Calculations on Pt2AgGa2 (space group P4/mbm) with mBEEF yield a density of states within about 0.4 eV of the Fermi level of 0.225 states/eV per atom.
With hybrid DFT (HSE06), we obtain for a Ta2Mn3Si(10-10) slab (space group P63/mmc) (8.3 Å slab) (remark: doubtful) a work function of 4.6 eV.
Calculations on P_{O} (5-fold site) in Mg6ZrO8 (space group Fm-3m) (1 out of 32) with MACE-MPA-0+D3(BJ) (machine-learned potential) yield a substitution energy of 6.9 eV.
Calculations on a Hf2Ir(100) slab (space group I4/mmm) (8.1 Å slab) with SG4 yield a work function of 3.8 eV.
With HISS, we obtain for Zr2CrTiMn2 (space group Cmcm) (remark: doubtful: it relaxed to a cell whose proportions differ from the given one's by over 8%) a volume of 15 Å³ per atom.
With WC, we obtain for C_{O} (5-fold site) in MgCu2O3 (space group Pmmn) (16.7% C-doped) a density of states within about 0.4 eV of the Fermi level of 0.349 states/eV per atom.
Calculations on NiPd3Al4Pb4 (space group P-43m) with DFT (r2SCAN) yield a density of states within about 0.4 eV of the Fermi level of 0.317 states/eV per atom and an energy of mixing from NiAlPb and PdAlPb in the F-43m structure of 0.850 meV/atom.
Calculations on neutral V_{Zn} in Hf3Co2Zn3 (space group P31m) (24 atoms per supercell) with DFT (r2SCAN) yield a density of states within about 0.4 eV of the Fermi level of 0.642 states/eV per atom.